LDA run on VMo2O8 [P-3m1, trigonal] (remark: doubtful: it includes the strain energy of another functional's geometry) finished: E_f = -2.32 eV atom⁻¹
GLLB-SC run on orthorhombic SiSe2, +3% biaxial strain parallel to (001) finished: calculated lowest direct bandgap = 3.693 eV
PBEsol run on Mg4Hg2STe5 [P3m1, trigonal] finished: V/N = 25.1 Å^3/atom
PBEsol+DMFT run on Nb2C [P-3m1, trigonal] finished: largest persistent d-electron local moment in the paramagnet = 0.073 Bohr magnetons, largest instantaneous d-shell magnetic moment = 1.682 Bohr magnetons, mass enhancement m*/m = 1.078